Relaxed structures from a DFT study of Ge on P's site in InAlP2 (P-4m2)

They can include metastable forms and reference structures, such as a clean host or a free molecule. Learned potentials proposed many of the starting structures, and made any amorphous part.

A periodic cell (Al12GeIn12P23, charge -1), relaxed in r2SCAN with forces of up to 0.14 eV/Å left:
48
Lattice="-4.0164 -8.0328 -5.6938 4.0164 -8.0328 5.6938 -8.0328 4.0164 5.6938" pbc="T T T"
Al -2.015 -10.032 -2.851
Al -6.083 -6.021 -2.836
P -2.001 -12.037 -1.577
P -6.049 -8.042 -1.536
P -1.965 -8.038 -1.536
P -6.059 -4 -1.539
P -1.97 -4.007 -1.539
In -0.004 -16.021 0.003
In -3.992 -12.053 -0.011
In -4.005 -8.028 -0.028
In -8.059 -3.994 0.008
In -4.009 -4.013 -0.038
In 0.013 -4.008 0.025
P -4.017 -10.038 1.534
P -0.01 -10.049 1.536
P -8.034 -6.018 1.549
P -4.008 -6.014 1.525
P -3.988 -2.014 1.538
P 0.011 -2.002 1.541
Ge 0.003 -14.055 1.591
P 0.002 -6.028 1.557
P -7.985 -1.996 1.568
Al 1.98 -10.051 2.835
Al -6.018 -10.048 2.846
Al -2.008 -10.042 2.836
Al -6.011 -6.02 2.826
Al -2.01 -6.025 2.84
Al -5.983 -2.006 2.844
Al -1.986 -2.005 2.841
Al 1.998 -6.029 2.861
Al -9.985 -2.007 2.867
P -6.031 -12.068 4.12
P 2.01 -8.053 4.117
P -6.025 -8.019 4.11
P -2.011 -8.033 4.138
P -6.011 -4.018 4.139
P -2 -4.016 4.139
P -6.021 0.001 4.146
In -8.031 -8.078 5.691
In -4.033 -8.044 5.681
In 0.016 -8.034 5.678
In -8.013 -4.027 5.714
In -4.004 -4.02 5.693
In -4.022 -0.015 5.717
P -4.043 -6.035 7.236
P -0.044 -6.029 7.234
P -4.024 -2.023 7.262
Al -2.033 -6.031 8.525

A periodic cell (Al12GeIn12P23, charge +1), relaxed in r2SCAN:
48
Lattice="-4.0164 -8.0328 -5.6938 4.0164 -8.0328 5.6938 -8.0328 4.0164 5.6938" pbc="T T T"
Ge -4.012 -6.026 -3.914
Al -6.184 -6.01 -2.758
P -2.071 -12.061 -1.628
P -1.974 -8.052 -1.501
P -6.052 -8.035 -1.51
P -6.068 -4.001 -1.499
P -1.983 -3.988 -1.494
In -8.047 -8.036 0.041
In -4.016 -8.018 0
In -4.025 -4.011 0.012
In -8.058 -3.994 0.053
P -4.003 -10.05 1.512
P -4.008 -6.02 1.544
P -0.014 -6.032 1.521
P -0.01 -10.204 1.558
P -8.024 -6.017 1.568
P -7.97 -1.99 1.582
P -4.002 -2.001 1.557
P 0.009 -1.855 1.556
Al -5.998 -10.05 2.795
Al -10.017 -5.981 2.841
Al -6.005 -6.015 2.832
Al -2.009 -6.029 2.835
Al -2.042 -10.076 2.854
Al -5.985 -2.006 2.873
Al -2.015 -1.972 2.852
Al -9.877 -1.997 2.957
P -5.981 -12.041 4.099
P -5.965 -8.052 4.091
P -2 -8.047 4.111
P 1.938 -8.045 4.073
P -6.002 -4.03 4.146
P -1.996 -4.009 4.105
P -6.009 0.013 4.153
In -8.04 -8.098 5.477
In -3.99 -8.044 5.694
In -0.018 -8.042 5.697
In -7.994 -4.091 5.704
In -3.988 -4.02 5.68
In -0.014 -4.026 5.682
In -7.999 0.062 5.709
P -4.023 -6.029 7.229
P -0.055 -6.025 7.228
P -4.016 -2.026 7.246
Al -6.007 -6.074 8.525
Al -2.035 -6.035 8.529
Al -6.046 -2.028 8.483
In -4.033 -3.921 11.19

A periodic cell (Al12GeIn12P23, charge +3), relaxed in r2SCAN with forces of up to 0.11 eV/Å left:
48
Lattice="-4.0164 -8.0328 -5.6938 4.0164 -8.0328 5.6938 -8.0328 4.0164 5.6938" pbc="T T T"
Ge -3.868 -7.032 -3.598
Al -2.02 -9.95 -2.857
Al -6.125 -6.218 -2.656
P -2.109 -11.989 -1.594
P -2.218 -7.89 -1.641
P -5.959 -4.095 -1.594
P -2.066 -3.952 -1.63
P -6.191 -8.129 -1.323
In 0.012 -7.868 0.03
In -7.939 -4.053 -0.006
In -4.022 -4.042 0.023
In -4.126 -8.01 0.107
P -0.043 -10 1.512
P -0.06 -5.84 1.549
P -7.828 -1.991 1.452
P -3.992 -10.049 1.552
P -8.054 -5.984 1.607
P -4.025 -6.001 1.599
P -3.978 -2.032 1.561
P -0.072 -1.654 1.648
Al -6.003 -10.033 2.795
Al 1.97 -5.978 2.824
Al -2.026 -10.086 2.859
Al -6.031 -5.997 2.861
Al -2.033 -6.01 2.886
Al -5.943 -1.988 2.878
Al -9.632 -1.905 2.851
Al -2.094 -1.99 2.968
P -5.823 -12.077 4.011
P -1.95 -8.057 4.102
P -5.955 -8.049 4.115
P 1.94 -8.011 4.07
P -6.06 -3.993 4.156
P -2.02 -4.023 4.179
P -6.026 0.036 4.158
In -8.034 -7.674 5.376
In -8.076 0.155 5.616
In 0.004 -8.087 5.708
In -3.936 -7.983 5.656
In -4.035 -3.988 5.714
In -0.031 -4.028 5.745
In -4.157 -0.01 5.859
P 0.081 -6.081 7.215
P -3.976 -6.014 7.222
P -4.052 -2.034 7.319
Al -6.009 -5.989 8.436
Al -1.938 -6.068 8.471
In -3.905 -4.117 10.919

A periodic cell (Al12GeIn12P23, charge +3, atomic moments summing to 1 μB), relaxed in r2SCAN with forces of up to 0.11 eV/Å left:
48
Lattice="-4.0164 -8.0328 -5.6938 4.0164 -8.0328 5.6938 -8.0328 4.0164 5.6938" pbc="T T T"
Ge -3.988 -6.901 -3.739
Al -6.284 -6.065 -2.704
P -2.086 -12.038 -1.602
P -5.995 -4.032 -1.567
P -2.019 -3.995 -1.55
P -6.062 -8.044 -1.469
P -1.977 -8.045 -1.444
In -7.984 -4.023 0.039
In -4.019 -4.026 0.033
In -8.093 -8.008 0.095
In -4.023 -8 0.07
P -4.007 -10.038 1.532
P -7.95 -1.994 1.536
P -0.026 -10.075 1.564
P -8.014 -5.997 1.594
P -4.018 -6.004 1.584
P -0.024 -5.895 1.555
P -4.015 -2 1.55
P -0.006 -1.644 1.652
Al -2.047 -10.052 2.85
Al -6.001 -10.025 2.794
Al -9.994 -5.961 2.874
Al -6.008 -6 2.873
Al -2.02 -6.002 2.866
Al -5.984 -1.997 2.883
Al -2.068 -1.972 2.884
Al -9.74 -2.04 3.022
P -5.875 -12.046 4.05
P 1.883 -8.046 4.008
P -5.96 -8.054 4.126
P -2.001 -8.039 4.105
P -2.006 -3.989 4.123
P -5.998 0.045 4.143
P -6.017 -4 4.165
In -8.043 -7.736 5.414
In -0.029 -8.07 5.677
In -3.967 -8.011 5.694
In -3.994 -3.997 5.686
In -0.035 -3.988 5.692
In -8.012 0.133 5.675
In -7.948 -3.948 5.775
P -4.003 -6.01 7.223
P -0.024 -6.037 7.168
P -4.011 -2.012 7.258
Al -6.01 -6.069 8.467
Al -1.996 -6.036 8.486
Al -6.036 -1.979 8.481
In -4.014 -4.077 10.906

A periodic cell (Al12GeIn12P23, atomic moments summing to 0.6 μB), relaxed in r2SCAN with forces of up to 0.13 eV/Å left:
48
Lattice="-4.0164 -8.0328 -5.6938 4.0164 -8.0328 5.6938 -8.0328 4.0164 5.6938" pbc="T T T"
Al -6.132 -6.015 -2.797
P -2.028 -12.048 -1.599
P -6.04 -8.04 -1.526
P -1.957 -8.044 -1.515
P -6.054 -4 -1.518
P -1.967 -3.999 -1.515
In -4.002 -12.053 -0.006
In -8.03 -8.047 0.031
In -4.002 -8.02 -0.02
In -8.049 -3.994 0.031
In -4.009 -4.015 -0.018
P 0.002 -10.134 1.547
P -4.002 -10.036 1.523
P -4 -6.018 1.534
P 0.003 -6.03 1.537
P -3.985 -2.012 1.542
P 0.023 -1.924 1.545
P -8.016 -6.021 1.555
P -7.964 -1.991 1.571
Ge 0.012 -14.062 1.688
Al -2.016 -10.057 2.844
Al -6 -10.048 2.821
Al -10.018 -5.998 2.841
Al -6 -6.015 2.832
Al -2.002 -6.025 2.839
Al -1.99 -1.99 2.842
Al -9.921 -2.005 2.909
Al -5.972 -2.006 2.857
P -5.994 -12.055 4.112
P 1.976 -8.05 4.103
P -5.987 -8.035 4.102
P -1.999 -8.038 4.125
P -6.002 -4.02 4.146
P -1.984 -4.01 4.125
P -6.007 0.003 4.155
In -8.034 -11.968 5.596
In -8.026 -8.114 5.594
In -4.005 -8.04 5.686
In 0 -8.036 5.691
In -7.994 -4.069 5.718
In -3.988 -4.018 5.682
In -8.001 0.039 5.719
P -4.026 -6.028 7.23
P -0.049 -6.028 7.231
P -4.013 -2.028 7.256
Al -6.02 -6.054 8.529
Al -2.031 -6.036 8.531
Al -6.032 -2.021 8.524

A periodic cell (Al12GeIn12P23, charge +2, atomic moments summing to 0.5 μB), relaxed in r2SCAN:
48
Lattice="-4.0164 -8.0328 -5.6938 4.0164 -8.0328 5.6938 -8.0328 4.0164 5.6938" pbc="T T T"
Ge -4.008 -6.036 -3.897
Al -6.226 -6.005 -2.709
P -2.071 -12.062 -1.629
P -1.995 -8.059 -1.502
P -6.055 -8.04 -1.526
P -6.053 -3.992 -1.5
P -1.981 -3.979 -1.499
In -4.027 -8.023 0.02
In -4.018 -4.016 0.028
In -8.066 -4.005 0.057
P -4.007 -10.055 1.515
P -4.01 -6.024 1.548
P -0.012 -6.029 1.518
P -0.008 -10.198 1.564
P -8.021 -6.021 1.565
P -7.989 -1.989 1.567
P -4.012 -1.998 1.55
P 0.006 -1.859 1.56
Al -2.043 -10.067 2.848
Al -6.001 -10.048 2.792
Al -10.015 -5.987 2.838
Al -6.005 -6.023 2.835
Al -2.006 -6.029 2.831
Al -2.025 -1.982 2.845
Al -5.988 -2.013 2.87
Al -9.835 -1.996 3.015
P -5.975 -12.042 4.096
P -5.969 -8.057 4.096
P -1.995 -8.044 4.105
P 1.948 -8.042 4.071
P -6.016 -4.033 4.137
P -1.998 -4.01 4.098
P -6.01 0.013 4.13
In -8.042 -8.085 5.484
In -3.985 -8.035 5.683
In -0.012 -8.047 5.686
In -7.991 -4.086 5.71
In -3.99 -4.016 5.671
In -0.014 -4.018 5.675
In -4.048 -0.005 5.744
In -7.984 0.066 5.719
P -4.013 -6.025 7.215
P -0.038 -6.025 7.21
P -4.014 -2.028 7.238
Al -5.992 -6.063 8.516
Al -2.027 -6.029 8.52
Al -6.044 -2.026 8.477
In -4.03 -3.931 11.196

A periodic cell (Al24GeIn24P47, charge -1), relaxed in r2SCAN:
96
Lattice="0 8.0328 11.3876 8.0328 -12.0491 0 8.0328 12.0491 0" pbc="T T T"
In 8.034 -12.029 0.013
In 8.034 -8.056 0.008
In 8.034 -4.001 0.009
In 12.05 -4.014 0
In 8.033 0.014 0.003
In 8.033 8.024 0.001
P 8.03 -5.998 1.537
P 4.014 -2.003 1.547
P 12.05 -2.004 1.548
P 4.013 6.022 1.545
P 8.033 6.009 1.543
P 12.052 6.022 1.543
P 8.033 10.013 1.542
Ge 8.032 -10.042 1.592
P 8.031 -1.988 1.552
P 4.055 2.01 1.554
P 8.033 2.015 1.552
P 12.011 2.011 1.553
Al 6.031 -6.02 2.842
Al 10.029 -6.018 2.839
Al 6.02 -2.002 2.848
Al 10.041 -2.001 2.847
Al 6.038 2.009 2.847
Al 10.027 2.01 2.847
Al 6.022 6.023 2.839
Al 10.041 6.021 2.838
Al 6.032 10.04 2.844
Al 10.032 10.041 2.844
Al 2.053 2.011 2.864
Al 14.009 2.008 2.864
P 6.023 -4.01 4.144
P 10.045 -4.01 4.142
P 6.025 0.002 4.15
P 10.043 0.002 4.149
P 6.027 4.02 4.141
P 10.038 4.02 4.141
P 6.022 8.027 4.141
P 10.043 8.027 4.139
P 2.038 -0.014 4.159
P 14.033 -0.016 4.16
P 2.036 4.038 4.152
P 14.033 4.034 4.154
In 8.034 -8.035 5.665
In 8.034 -4.016 5.695
In 4.022 -0.016 5.715
In 8.034 0.001 5.7
In 12.048 -0.013 5.712
In 4.022 4.036 5.698
In 8.032 4.023 5.694
In 12.043 4.035 5.698
In 4.018 8.036 5.697
In 8.033 8.038 5.69
In 12.047 8.035 5.696
In 8.035 12.054 5.671
P 8.03 -6.034 7.233
P 8.033 -2.009 7.246
P 4.012 2.018 7.234
P 8.032 2.016 7.243
P 12.053 2.018 7.235
P 4.028 6.029 7.249
P 8.032 6.031 7.245
P 12.036 6.03 7.249
P 8.03 10.046 7.239
P 8.032 14.06 7.232
P 4.009 10.034 7.259
P 12.055 10.03 7.261
Al 6.014 2.017 8.532
Al 10.048 2.018 8.533
Al 2.009 6.02 8.529
Al 6.026 6.035 8.546
Al 10.036 6.037 8.547
Al 14.051 6.021 8.532
Al 6.023 10.04 8.542
Al 10.037 10.041 8.54
Al 6.025 14.056 8.533
Al 10.037 14.057 8.533
Al 6.028 -2.013 8.556
Al 10.035 -2.013 8.556
P 6.03 0.02 9.81
P 10.038 0.021 9.809
P 2.009 4.013 9.831
P 6.028 4.025 9.835
P 10.04 4.026 9.835
P 14.057 4.012 9.831
P 2.002 8.01 9.815
P 6.024 8.037 9.845
P 10.044 8.039 9.845
P 14.065 8.01 9.818
P 6.017 12.05 9.833
P 10.048 12.051 9.832
In 4.017 4.02 11.386
In 3.993 8.044 11.383
In 12.073 8.043 11.384
In 3.993 12.042 11.38
In 8.033 12.044 11.376
In 12.072 12.042 11.379

A periodic cell (Al24GeIn24P47, charge +1), relaxed in r2SCAN:
96
Lattice="0 8.0328 11.3876 8.0328 -12.0491 0 8.0328 12.0491 0" pbc="T T T"
In 8.03 -4.072 0.002
In 4.012 -4.009 0.007
In 12.043 -4.008 0.007
In 4.023 0.013 0.012
In 8.028 -0.006 0.009
In 12.03 0.011 0.01
In 4.026 4.017 0.007
In 12.028 4.016 0.005
P 8.027 -6.154 1.548
P 4.011 -1.998 1.549
P 12.04 -1.998 1.55
P 4.013 6.025 1.545
P 12.037 6.024 1.544
P 8.023 6.064 1.528
P 8.026 -2.044 1.553
P 4.066 2.017 1.559
P 8.028 2.019 1.551
P 11.986 2.015 1.558
P 8.024 10.172 1.551
Ge 8.029 -10.032 1.727
Al 5.998 -6.053 2.846
Al 10.051 -6.048 2.847
Al 6.014 -2.014 2.849
Al 10.035 -2.013 2.847
Al 6.021 6.041 2.836
Al 10.024 6.04 2.834
Al 6.002 10.079 2.85
Al 2.13 2.031 2.921
Al 6.046 2.018 2.859
Al 10.006 2.014 2.857
Al 13.922 2.013 2.917
Al 10.047 10.082 2.85
P 6.021 -4.032 4.128
P 10.032 -4.028 4.129
P 6.027 -0.001 4.142
P 10.03 -0.002 4.142
P 6.03 4.035 4.141
P 10.024 4.033 4.14
P 10.018 8.05 4.122
P 6.032 8.05 4.123
P 2.032 0.004 4.183
P 14.024 -0.004 4.187
P 2.044 4.046 4.195
P 14.02 4.032 4.186
In 8.026 -4.021 5.679
In 4.036 0.003 5.718
In 8.028 0.003 5.691
In 12.02 -0.001 5.718
In 4.049 4.039 5.724
In 8.027 4.029 5.697
In 12.008 4.032 5.716
In 16.061 4.014 5.691
In 4.021 8.034 5.67
In 8.025 8.044 5.692
In 12.029 8.032 5.668
In 8.029 12.066 5.698
P 8.025 -6.019 7.24
P 8.027 -2.013 7.232
P 8.027 2.012 7.245
P 8.027 6.033 7.246
P 12.021 6.04 7.248
P 4.023 10.03 7.234
P 8.024 10.048 7.242
P 12.025 10.027 7.23
P 4.016 2.016 7.256
P 12.04 2.019 7.253
P 4.031 6.047 7.254
P 8.027 14.069 7.252
Al 5.998 -2.015 8.494
Al 10.051 -2.013 8.501
Al 6.018 2.026 8.533
Al 10.036 2.03 8.529
Al 2.007 6.026 8.522
Al 14.039 6.018 8.516
Al 6.022 10.04 8.543
Al 10.024 10.044 8.541
Al 6.019 14.07 8.544
Al 10.032 14.073 8.546
Al 6.03 6.034 8.553
Al 10.02 6.036 8.551
P 5.977 -0.011 9.796
P 10.08 -0.003 9.795
P 2.008 4.038 9.84
P 6.025 4.016 9.848
P 10.034 4.017 9.847
P 14.047 4.035 9.84
P 2.039 8.045 9.809
P 6.028 8.037 9.846
P 10.028 8.038 9.843
P 14.011 8.036 9.801
P 6.016 12.057 9.826
P 10.037 12.058 9.827
In 8.018 -3.923 11.245
In 8.03 -0.071 11.228
In 8.026 12.064 11.37
In 8.026 16.141 11.376

A periodic cell (Al24GeIn24P47, atomic moments summing to 0.6 μB), relaxed in r2SCAN:
96
Lattice="0 8.0328 11.3876 8.0328 -12.0491 0 8.0328 12.0491 0" pbc="T T T"
In 4.016 -4.012 0.009
In 8.033 -4.043 0.015
In 12.049 -4.011 0.009
In 4.013 0.011 0.015
In 8.031 0.002 0.016
In 12.048 0.011 0.015
In 4.014 4.014 0.011
In 12.048 4.014 0.01
In 8.03 8.072 0.005
P 8.03 -6.084 1.549
P 8.029 6.042 1.545
P 4.014 -2.003 1.556
P 8.03 -2.02 1.56
P 12.046 -2.003 1.557
P 4.062 2.013 1.565
P 8.031 2.017 1.559
P 11.998 2.014 1.565
P 4.014 6.025 1.554
P 12.045 6.025 1.554
P 8.03 10.102 1.555
Ge 8.031 -10.032 1.676
Al 6.023 6.031 2.848
Al 10.033 6.03 2.847
Al 6.016 -6.038 2.853
Al 10.042 -6.035 2.853
Al 6.019 -2.009 2.857
Al 10.039 -2.008 2.856
Al 2.1 2.019 2.909
Al 6.043 2.013 2.862
Al 10.015 2.011 2.862
Al 13.96 2.01 2.906
Al 6.016 10.062 2.856
Al 10.042 10.064 2.857
P 6.024 -4.022 4.144
P 10.04 -4.02 4.144
P 6.03 4.026 4.149
P 10.031 4.026 4.15
P 6.029 8.04 4.138
P 10.032 8.04 4.138
P 2.036 -0.005 4.182
P 6.028 -0.001 4.154
P 10.037 -0.001 4.155
P 14.028 -0.01 4.184
P 2.04 4.041 4.184
P 14.028 4.032 4.18
In 8.032 -4.02 5.697
In 4.031 -0.006 5.726
In 8.033 0.001 5.706
In 12.034 -0.007 5.725
In -0.001 4.014 5.69
In 4.037 4.038 5.72
In 8.03 4.027 5.706
In 12.026 4.034 5.717
In 4.022 8.032 5.691
In 8.03 8.04 5.7
In 12.04 8.032 5.69
In 8.032 12.061 5.695
P 8.028 -6.027 7.247
P 8.031 -2.012 7.248
P 8.028 10.047 7.248
P 4.014 2.018 7.253
P 8.031 2.014 7.253
P 12.047 2.019 7.252
P 4.031 6.037 7.261
P 8.03 6.033 7.255
P 12.028 6.035 7.258
P 4.018 10.029 7.252
P 12.039 10.028 7.251
P 8.031 14.064 7.251
Al 6.011 -2.015 8.53
Al 10.047 -2.014 8.533
Al 6.017 2.02 8.54
Al 10.043 2.023 8.54
Al 2.01 6.023 8.534
Al 14.045 6.019 8.533
Al 6.024 10.041 8.549
Al 10.03 10.043 8.548
Al 6.023 14.062 8.547
Al 10.036 14.065 8.549
Al 6.029 6.035 8.56
Al 10.028 6.036 8.56
P 5.998 0.002 9.809
P 10.066 0.006 9.808
P 2.009 4.026 9.844
P 6.028 4.018 9.848
P 10.038 4.02 9.848
P 14.054 4.023 9.842
P 2.027 8.03 9.82
P 14.033 8.025 9.817
P 6.019 12.053 9.838
P 10.043 12.054 9.839
P 6.027 8.039 9.854
P 10.036 8.04 9.853
In 8.027 -3.96 11.315
In 8.033 -0.05 11.302
In 8.03 12.057 11.385

A periodic cell (Al12GeIn12P23, charge +1), relaxed in HSE06:
48
Lattice="-4.0164 -8.0328 -5.6938 4.0164 -8.0328 5.6938 -8.0328 4.0164 5.6938" pbc="T T T"
Ge -4.019 -6.033 -3.891
Al -6.201 -6.008 -2.744
P -2.08 -12.056 -1.63
P -1.974 -8.05 -1.495
P -6.047 -8.04 -1.51
P -6.063 -3.994 -1.491
P -1.983 -3.988 -1.488
In -8.044 -8.039 0.033
In -4.016 -8.018 0
In -4.023 -4.014 0.013
In -8.053 -3.998 0.055
P -0.005 -10.235 1.549
P -4.002 -10.041 1.513
P -4.007 -6.023 1.539
P -0.013 -6.029 1.512
P -4.002 -2.007 1.55
P -8.023 -6.025 1.56
P -7.963 -1.988 1.573
P 0.006 -1.824 1.551
Al -6 -10.054 2.795
Al -10.018 -5.975 2.837
Al -6.004 -6.008 2.832
Al -2.008 -6.029 2.837
Al -2.036 -10.075 2.853
Al -5.982 -2.004 2.875
Al -2.017 -1.978 2.855
Al -9.868 -1.996 2.96
P -5.97 -12.047 4.101
P -5.956 -8.05 4.085
P -2.001 -8.047 4.117
P 1.929 -8.046 4.075
P -1.991 -4.012 4.117
P -6.009 -4.026 4.158
P -6.018 0.012 4.165
In -8.038 -8.103 5.453
In -3.989 -8.04 5.694
In -0.022 -8.045 5.699
In -7.998 -4.098 5.714
In -3.989 -4.016 5.678
In -0.013 -4.021 5.689
In -8.004 0.077 5.72
P -4.023 -6.024 7.22
P -0.06 -6.027 7.219
P -4.016 -2.024 7.238
Al -6.005 -6.076 8.524
Al -2.035 -6.041 8.527
Al -6.044 -2.027 8.483
In -4.031 -3.921 11.168

A periodic cell (Al12GeIn12P23, charge -1), relaxed in HSE06:
48
Lattice="-4.0164 -8.0328 -5.6938 4.0164 -8.0328 5.6938 -8.0328 4.0164 5.6938" pbc="T T T"
Al -2.012 -10.031 -2.849
Al -6.074 -6.021 -2.832
P -2.008 -12.037 -1.577
P -6.048 -8.044 -1.532
P -1.972 -8.038 -1.529
P -6.06 -4 -1.533
P -1.979 -4.005 -1.529
In -0.004 -16.045 -0.004
In -3.996 -12.059 -0.006
In -8.033 -8.038 0.021
In -4.01 -8.028 -0.022
In -8.06 -3.997 0.007
In -4.016 -4.013 -0.03
P -4.018 -10.039 1.531
P -0.005 -10.036 1.538
P -8.031 -6.013 1.548
P -4.004 -6.016 1.527
P 0.006 -6.023 1.546
P -3.992 -2.009 1.535
P 0.011 -2.014 1.543
Ge 0.002 -14.057 1.585
P -7.995 -2 1.56
Al 1.988 -10.051 2.838
Al -6.022 -10.046 2.843
Al -2.008 -10.044 2.835
Al -6.009 -6.018 2.829
Al -2.002 -6.026 2.84
Al -5.991 -2.007 2.838
Al -1.989 -2.006 2.841
Al 1.999 -6.033 2.861
Al -9.993 -2.004 2.87
P -6.028 -12.067 4.118
P 2.002 -8.055 4.122
P -6.017 -8.018 4.11
P -2.013 -8.034 4.137
P -6.011 -4.014 4.14
P -2.002 -4.018 4.141
P -6.015 -0.007 4.148
In -8.03 -8.056 5.685
In -4.028 -8.041 5.684
In 0.011 -8.031 5.68
In -8.012 -4.025 5.711
In -4.006 -4.023 5.695
In -8.018 0.009 5.711
P -4.034 -6.033 7.234
P -0.039 -6.034 7.235
P -4.027 -2.018 7.249
Al -2.026 -6.035 8.53

A periodic cell (Al12GeIn12P23, net moment 1 μB), relaxed in HSE06:
48
Lattice="-4.0164 -8.0328 -5.6938 4.0164 -8.0328 5.6938 -8.0328 4.0164 5.6938" pbc="T T T"
Al -6.135 -6.018 -2.789
P -2.041 -12.048 -1.603
P -6.046 -8.043 -1.519
P -1.97 -8.043 -1.516
P -6.06 -3.998 -1.514
P -1.979 -3.995 -1.514
In -4.008 -8.025 -0.013
In -8.052 -3.993 0.033
In -4.016 -4.015 -0.011
In 0.016 -3.972 0.023
P -0.005 -10.131 1.537
P -4.01 -10.039 1.525
P -4.008 -6.02 1.531
P -0.002 -6.027 1.528
P -3.993 -2.012 1.542
P 0.007 -1.919 1.541
P -8.03 -6.02 1.552
P -7.976 -1.991 1.57
Ge -0.002 -14.059 1.679
Al -6.009 -10.052 2.823
Al -2.02 -10.059 2.844
Al -10.033 -5.995 2.84
Al -6.009 -6.012 2.83
Al -2.006 -6.027 2.836
Al -9.934 -1.999 2.91
Al -5.982 -2.003 2.858
Al -2 -1.994 2.851
P -5.993 -12.061 4.111
P -5.985 -8.033 4.098
P -2.005 -8.039 4.126
P 1.961 -8.047 4.099
P -6.012 -4.019 4.148
P -1.998 -4.018 4.131
P -6.023 0.005 4.157
In -8.031 -8.088 5.568
In -4.005 -8.042 5.688
In -0.008 -8.04 5.692
In -8.006 -4.061 5.712
In -4 -4.02 5.687
In 0.005 -4.02 5.687
In -4.025 -0.008 5.719
P -4.031 -6.032 7.226
P -0.049 -6.027 7.225
P -4.017 -2.022 7.244
Al -6.027 -6.053 8.526
Al -2.031 -6.039 8.525
Al -6.036 -2.02 8.517
In -4.026 -3.957 11.267

A periodic cell (Al12GeIn12P23, charge +3), relaxed in HSE06 with forces of up to 0.14 eV/Å left:
48
Lattice="-4.0164 -8.0328 -5.6938 4.0164 -8.0328 5.6938 -8.0328 4.0164 5.6938" pbc="T T T"
Ge -3.862 -7.046 -3.573
Al -2.023 -9.952 -2.866
Al -6.132 -6.22 -2.643
P -2.113 -11.985 -1.589
P -2.223 -7.896 -1.64
P -5.962 -4.09 -1.588
P -2.074 -3.96 -1.627
P -6.192 -8.135 -1.313
In 0.018 -7.86 0.04
In -7.94 -4.053 -0.007
In -4.025 -4.042 0.021
In -4.126 -8.014 0.109
P -7.815 -1.993 1.442
P -0.046 -10.001 1.506
P -3.977 -2.032 1.55
P -4 -10.048 1.559
P -8.05 -5.98 1.604
P -4.025 -6.001 1.589
P -0.05 -5.831 1.552
P -0.078 -1.653 1.643
Al -6.016 -10.034 2.797
Al 1.98 -5.978 2.83
Al -2.028 -10.081 2.86
Al -6.025 -5.991 2.861
Al -2.033 -6.009 2.881
Al -5.937 -1.98 2.876
Al -9.616 -1.912 2.852
Al -2.098 -1.991 2.967
P -5.815 -12.08 4.006
P -1.954 -8.053 4.106
P -5.938 -8.045 4.115
P 1.933 -8.014 4.08
P -6.067 -3.984 4.157
P -2.013 -4.024 4.179
P -6.032 0.04 4.166
In -8.027 -7.659 5.36
In -8.083 0.144 5.607
In -0.006 -8.078 5.713
In -3.932 -7.976 5.664
In -4.035 -3.994 5.702
In -0.032 -4.021 5.747
In -4.163 -0.01 5.862
P 0.084 -6.07 7.214
P -3.979 -6.005 7.221
P -4.055 -2.044 7.302
Al -6.011 -5.993 8.438
Al -1.937 -6.073 8.465
In -3.902 -4.15 10.914

A periodic cell (Al12GeIn12P23, charge +2, net moment 1 μB), relaxed in HSE06 with forces of up to 0.17 eV/Å left:
48
Lattice="-4.0164 -8.0328 -5.6938 4.0164 -8.0328 5.6938 -8.0328 4.0164 5.6938" pbc="T T T"
Ge -3.967 -6.08 -3.875
Al -6.33 -6.007 -2.749
P -2.093 -12.055 -1.637
P -6.001 -8.014 -1.564
P -1.949 -8.064 -1.474
P -6.036 -4.018 -1.531
P -1.961 -3.988 -1.469
In -8.032 -8.021 0.017
In -3.998 -8.009 0.013
In -4.01 -4.026 0.027
In -8.05 -4.004 0.059
P -4.016 -10.043 1.511
P -0.002 -6.026 1.538
P -4.011 -2.003 1.546
P -0.009 -10.193 1.584
P -8.008 -6.023 1.56
P -4.008 -6.027 1.557
P -7.962 -1.994 1.571
P 0.017 -1.863 1.573
Al -2.054 -10.069 2.844
Al -6.008 -10.046 2.794
Al -10.003 -5.971 2.839
Al -6.002 -6.018 2.846
Al -2.004 -6.029 2.843
Al -2.025 -1.985 2.835
Al -5.983 -2.009 2.876
Al -9.827 -2.005 3.019
P -5.976 -12.032 4.111
P -5.975 -8.065 4.114
P -2.016 -8.053 4.108
P 1.924 -8.046 4.061
P -6.006 -4.03 4.149
P -2.003 -4.003 4.098
P -5.998 0.017 4.146
In -8.074 -7.948 5.45
In -0.035 -8.061 5.679
In -3.99 -8.041 5.702
In -7.969 -4.078 5.735
In -3.991 -4.019 5.669
In -0.032 -4 5.67
In -7.971 0.058 5.729
P -4.036 -6.022 7.221
P -0.106 -6.024 7.183
P -3.999 -2.016 7.218
Al -6 -6.087 8.528
Al -2.062 -6.032 8.525
Al -6.022 -2.021 8.471
In -4.06 -4.041 11.168

A periodic cell (Al12GeIn12P23, charge +1), relaxed in DD-RSH-CAM:
48
Lattice="-4.0164 -8.0328 -5.6938 4.0164 -8.0328 5.6938 -8.0328 4.0164 5.6938" pbc="T T T"
Ge -4.019 -6.033 -3.881
Al -6.208 -6.008 -2.741
P -2.083 -12.055 -1.638
P -1.973 -8.051 -1.499
P -6.047 -8.04 -1.515
P -6.064 -3.993 -1.495
P -1.982 -3.987 -1.492
In -8.045 -8.04 0.034
In -4.016 -8.018 -0.001
In -4.023 -4.014 0.013
In -8.055 -3.997 0.056
P -4.002 -10.041 1.518
P -4.007 -6.023 1.545
P -0.014 -6.029 1.517
P -0.006 -10.239 1.555
P -8.023 -6.025 1.566
P -7.958 -1.988 1.578
P -4.001 -2.007 1.555
P 0.005 -1.821 1.557
Al -5.999 -10.054 2.796
Al -10.018 -5.974 2.836
Al -6.004 -6.006 2.832
Al -2.009 -6.029 2.837
Al -2.036 -10.074 2.853
Al -5.979 -2.004 2.876
Al -2.017 -1.978 2.855
Al -9.86 -1.996 2.964
P -5.967 -12.048 4.093
P -5.954 -8.048 4.078
P -2.001 -8.046 4.111
P 1.926 -8.047 4.067
P -1.99 -4.012 4.11
P -6.009 -4.026 4.152
P -6.017 0.012 4.159
In -8.039 -8.106 5.451
In -3.989 -8.04 5.693
In -0.022 -8.046 5.699
In -7.996 -4.101 5.715
In -3.988 -4.016 5.678
In -0.012 -4.02 5.688
In -8.003 0.079 5.72
P -4.025 -6.024 7.224
P -0.064 -6.028 7.223
P -4.016 -2.025 7.245
Al -6.006 -6.077 8.523
Al -2.038 -6.042 8.527
Al -6.045 -2.027 8.483
In -4.032 -3.919 11.164
